Formula & Case & Functional & Remark & Result \\
\hline
wz-AlN:Ga,Y with 8.33% Ga and 8.33% Y as percentages of all cation sites & zero stress, one Al$_{40}$Ga$_{4}$Y$_{4}$N$_{48}$ special quasirandom structure (SQS) & r²SCAN+rVV10 & - & effective coordination number of Al 4.0; mean bond length of Al 1.899 Å; effective coordination number of Ga 4.0; mean bond length of Ga 1.962 Å; effective coordination number of Y 4.0; mean bond length of Y 2.179 Å \\
(Al, Ge)-codoped Hf$_{0.5}$Zr$_{0.5}$O$_{2}$ in the antipolar Pbca structure (12.5% and 6.25% cation substitution, respectively, with compensating vacancies at 3.12% of O sites) & zero stress, one Hf$_{13}$Zr$_{13}$Al$_{4}$Ge$_{2}$O$_{62}$ special quasirandom structure (SQS) & r²SCAN+rVV10 & - & effective coordination number of Al 5.2; mean bond length of Al 1.910 Å; effective coordination number of Hf 6.5; mean bond length of Hf 2.124 Å; effective coordination number of Zr 6.5; mean bond length of Zr 2.132 Å \\
wz-AlN:Mg,Ti with 8.33% Mg and 8.33% Ti as percentages of all cation sites & (0001)-oriented film at 0% biaxial strain, single Al$_{40}$Mg$_{4}$Ti$_{4}$N$_{48}$ special quasirandom structure & r²SCAN+rVV10 & - & effective coordination number of Al 4.0; mean bond length of Al 1.891 Å; effective coordination number of Mg 4.0; mean bond length of Mg 2.043 Å; effective coordination number of Ti 3.9; mean bond length of Ti 1.923 Å \\
layered hexagonal polymorph of AlN with its layers kept planar & on a wurtzite-phase (0001) template at +3% epitaxial strain & r²SCAN+rVV10 & - & effective coordination number of Al 4.2; mean bond length of Al 1.895 Å; effective coordination number of N 4.2; mean bond length of N 1.895 Å \\
Al,Ta-codoped polar orthorhombic HfO$_{2}$ (Pca2₁) with 12.5% Al and 12.5% Ta on the cation sites & zero stress, one Hf$_{24}$Al$_{4}$Ta$_{4}$O$_{64}$ special quasirandom structure (SQS) & r²SCAN+rVV10 & - & effective coordination number of Al 5.4; mean bond length of Al 1.931 Å; effective coordination number of Hf 6.4; mean bond length of Hf 2.110 Å; effective coordination number of Ta 6.1; mean bond length of Ta 2.016 Å \\
vacancy-compensated layered hexagonal Al$_{0.75}$Sc$_{0.25}$N (buckling fixed at zero, 6.25 cation% Ca, 2.08% of N sites vacant) & zero stress, one Al$_{33}$Sc$_{12}$Ca$_{3}$N$_{47}$ special quasirandom structure (SQS) & r²SCAN+rVV10 & - & effective coordination number of Al 4.4; mean bond length of Al 1.961 Å; effective coordination number of Sc 4.8; mean bond length of Sc 2.117 Å; effective coordination number of Ca 4.5; mean bond length of Ca 2.265 Å \\
polar orthorhombic ZrO$_{2}$ whose cation sites are 6.25% Al and 6.25% Y, with 3.12% of the O sites vacant to compensate & zero stress, one Zr$_{28}$Al$_{2}$Y$_{2}$O$_{62}$ special quasirandom structure (SQS) & r²SCAN+rVV10 & a more distorted form of the stress-free polar phase is lower & effective coordination number of Al 5.3; mean bond length of Al 1.918 Å; effective coordination number of Zr 6.4; mean bond length of Zr 2.133 Å; effective coordination number of Y 6.2; mean bond length of Y 2.251 Å \\
AlN in the flat-layer P6_3/mmc-type hexagonal structure (planarity imposed), with Mg on 8.33% and Ti on 8.33% of cation sites & zero stress, one Al$_{40}$Mg$_{4}$Ti$_{4}$N$_{48}$ special quasirandom structure (SQS) & r²SCAN+rVV10 & - & effective coordination number of Al 4.7; mean bond length of Al 1.950 Å; effective coordination number of Mg 4.9; mean bond length of Mg 2.067 Å; effective coordination number of Ti 4.8; mean bond length of Ti 1.977 Å \\
polar orthorhombic (Pca21) Hf0.5Zr0.5O2 with Al on 6.25% of the cation sites, Gd on 6.25% of the cation sites and compensating vacancies on 3.12% of the O sites & stress-free, one quasi-random Hf14Zr14Al2Gd2O62 cell & r²SCAN+rVV10 & - & effective coordination number of Al 5.1; mean bond length of Al 1.912 Å; effective coordination number of Hf 6.5; mean bond length of Hf 2.124 Å; effective coordination number of Zr 6.4; mean bond length of Zr 2.131 Å \\
layered hexagonal (held flat) AlN with Zn on 25% of the cation sites and Ta on 12.5% of the cation sites & stress-free, one quasi-random Al30Zn12Ta6N48 cell & r²SCAN+rVV10 & - & effective coordination number of Al 4.3; mean bond length of Al 1.946 Å; effective coordination number of Ta 4.6; mean bond length of Ta 2.002 Å; effective coordination number of Zn 4.3; mean bond length of Zn 2.054 Å \\
Al,Nb-codoped polar orthorhombic HfO$_{2}$ (Pca2₁) with 6.25% Al and 6.25% Nb on the cation sites & (001)-oriented film at -2% biaxial strain, single Hf$_{28}$Al$_{2}$Nb$_{2}$O$_{64}$ special quasirandom structure & r²SCAN+rVV10 & - & effective coordination number of Al 5.2; mean bond length of Al 1.917 Å; effective coordination number of Hf 6.7; mean bond length of Hf 2.112 Å; effective coordination number of Nb 6.5; mean bond length of Nb 2.028 Å \\
AlN in the flat-layer P6_3/mmc-type hexagonal structure (planarity imposed), with B on 8.33% and Lu on 8.33% of cation sites & zero stress, one Al$_{40}$B$_{4}$Lu$_{4}$N$_{48}$ special quasirandom structure (SQS) & r²SCAN+rVV10 & - & effective coordination number of Al 4.3; mean bond length of Al 1.937 Å; effective coordination number of B 2.8; mean bond length of B 1.556 Å; effective coordination number of Lu 4.5; mean bond length of Lu 2.136 Å \\
wurtzite AlN with 2.08% of the anions replaced by P & fully relaxed Al$_{48}$PN$_{47}$ supercell & r²SCAN+rVV10 & - & effective coordination number of Al 4.0; mean bond length of Al 1.895 Å; effective coordination number of N 4.0; mean bond length of N 1.893 Å; effective coordination number of P 4.0; mean bond length of P 2.193 Å \\
Y-substituted wurtzite AlN (33.3% cation-site substitution) & (0001)-oriented film at +1% biaxial strain, single Al$_{32}$Y$_{16}$N$_{48}$ special quasirandom structure & r²SCAN+rVV10 & - & effective coordination number of Al 3.9; mean bond length of Al 1.929 Å; effective coordination number of Y 4.1; mean bond length of Y 2.239 Å; effective coordination number of N 3.4; mean bond length of N 1.976 Å \\
monoclinic (P21/c) ZrO$_{2}$ with Al on 6.25% of cation sites and F on 3.12% of anion sites & zero stress, one Zr$_{30}$Al$_{2}$O$_{62}$F$_{2}$ special quasirandom structure (SQS) & r²SCAN+rVV10 & - & effective coordination number of Al 5.7; mean bond length of Al 1.938 Å; effective coordination number of Zr 6.6; mean bond length of Zr 2.134 Å; effective coordination number of O 3.3; mean bond length of O 2.120 Å \\
layered hexagonal (held flat) AlN with Ca on 4.17% of the cation sites and Zr on 4.17% of the cation sites & stress-free, one quasi-random Al44Ca2Zr2N48 cell & r²SCAN+rVV10 & - & effective coordination number of Al 4.6; mean bond length of Al 1.953 Å; effective coordination number of Ca 5.0; mean bond length of Ca 2.212 Å; effective coordination number of Zr 4.9; mean bond length of Zr 2.097 Å \\
zinc blende Al0.75Sc0.25N with Be on 18.8% of the cation sites and compensating vacancies on 6.25% of the N sites & stress-free, one quasi-random Al27Sc12Be9N45 cell & r²SCAN+rVV10 & - & effective coordination number of Al 3.9; mean bond length of Al 1.896 Å; effective coordination number of Sc 3.6; mean bond length of Sc 2.058 Å; effective coordination number of Be 3.2; mean bond length of Be 1.712 Å \\
wurtzite AlN with Zn on 8.33% of the cation sites and Si on 8.33% of the cation sites & stress-free, one quasi-random Al40Zn4Si4N48 cell & r²SCAN+rVV10 & - & effective coordination number of Al 3.9; mean bond length of Al 1.884 Å; effective coordination number of Zn 4.0; mean bond length of Zn 2.011 Å; effective coordination number of Si 3.9; mean bond length of Si 1.779 Å \\
wurtzite AlN with Sc on 27.1% of the cation sites & stress-free, one quasi-random Al35Sc13N48 cell & r²SCAN+rVV10 & - & effective coordination number of Al 4.0; mean bond length of Al 1.903 Å; effective coordination number of Sc 4.0; mean bond length of Sc 2.071 Å; effective coordination number of N 3.8; mean bond length of N 1.933 Å \\
wz-AlN:Li,Si with 2.08% Li and 4.17% Si as percentages of all cation sites & zero stress, one Al$_{45}$Si$_{2}$LiN$_{48}$ special quasirandom structure (SQS) & r²SCAN+rVV10 & - & effective coordination number of Al 4.0; mean bond length of Al 1.886 Å; effective coordination number of Si 4.0; mean bond length of Si 1.773 Å; effective coordination number of Li 4.0; mean bond length of Li 2.019 Å \\
zinc blende AlN with Er on 16.7% of the cation sites & stress-free, one quasi-random Al40Er8N48 cell & r²SCAN+rVV10 & - & effective coordination number of Al 4.0; mean bond length of Al 1.908 Å; effective coordination number of Er 4.0; mean bond length of Er 2.183 Å; effective coordination number of N 3.7; mean bond length of N 1.926 Å \\
wurtzite AlN with Be on 16.7% of the cation sites and Sn on 16.7% of the cation sites & stress-free, one quasi-random Al32Be8Sn8N48 cell & r²SCAN+rVV10 & - & effective coordination number of Al 4.0; mean bond length of Al 1.892 Å; effective coordination number of Be 3.9; mean bond length of Be 1.822 Å; effective coordination number of Sn 4.0; mean bond length of Sn 2.038 Å \\
Al$_{0.75}$Sc$_{0.25}$N in the flat-layer P6_3/mmc-type hexagonal structure (planarity imposed), with Zn on 8.33% and Si on 8.33% of cation sites & zero stress, one Al$_{28}$Sc$_{12}$Si$_{4}$Zn$_{4}$N$_{48}$ special quasirandom structure (SQS) & r²SCAN+rVV10 & - & effective coordination number of Al 4.5; mean bond length of Al 1.959 Å; effective coordination number of Si 4.2; mean bond length of Si 1.830 Å; effective coordination number of Sc 4.8; mean bond length of Sc 2.107 Å \\
h-BN-like AlN with 33.3% Sc substitution on the cation sublattice, layers constrained to be planar & epitaxial constraint: wurtzite-phase (0001), biaxial strain +3%, single quasirandom configuration, Al$_{32}$Sc$_{16}$N$_{48}$ & r²SCAN+rVV10 & - & effective coordination number of Al 4.2; mean bond length of Al 1.937 Å; effective coordination number of Sc 4.7; mean bond length of Sc 2.086 Å; effective coordination number of N 4.3; mean bond length of N 1.979 Å \\